DFT results

We ran LAK on Mg2ScSn (P4/mmm, No. 123) (at 6 GPa) and found that its electronic density of states near the Fermi level (within about 0.2 eV) is 0.318 states/eV per atom and its mean Fermi velocity ⟨v_F⟩ is 7.352 10⁵ m/s.
We ran DFT (LDA) on LaHfIr2 (P4/mmm, No. 123) and found that its electronic density of states near the Fermi level (within about 0.2 eV) is 0.813 states/eV per atom and its mean Fermi velocity ⟨v_F⟩ is 3.461 10⁵ m/s.
We ran DFT (LDA) on Ni3Ga (I4/mmm, No. 139) and found that its electronic density of states near the Fermi level (within about 0.2 eV) is 1.270 states/eV per atom and its mean Fermi velocity ⟨v_F⟩ is 1.871 10⁵ m/s.
We ran DFT-PBEsol on Nb3Sb (Pm-3n) (at 2 GPa) and found that its electronic density of states near the Fermi level (within about 0.2 eV) is 0.572 states/eV per atom, its polycrystalline shear modulus in the Voigt-Reuss-Hill approximation is 94.03 GPa, its Young's modulus E in the Hill approximation is 243.4 GPa, its C11 is 354.3 GPa, its C12 is 118.6 GPa and its C44 is 80.83 GPa.
When WRuRhPt (Pmmm) is calculated with optB88-vdW, the electronic density of states near the Fermi level (within about 0.2 eV) is 0.857 states/eV per atom and the mean Fermi velocity ⟨v_F⟩ is 3.670 10⁵ m/s.
When delafossite PtCoO2 is calculated with DFT-HSE06, the electronic density of states near the Fermi level (within about 0.2 eV) is 0.058 states/eV per atom.
When CsKIn2Pb2 (P4mm, No. 99) is calculated with WC (remark: doubtful), the electronic density of states near the Fermi level (within about 0.2 eV) is 0.167 states/eV per atom.
When SnGe (R-3m, No. 166) (+2% biaxial strain in the (0001) plane) is calculated with GAM, the electronic density of states near the Fermi level (within about 0.2 eV) is 0.207 states/eV per atom, the mean Fermi velocity ⟨v_F⟩ is 4.451 10⁵ m/s, the strain energy per atom is 5.435 meV atom⁻¹ and the mean in-plane stress σ_∥ (positive = tensile) is 1.405 GPa.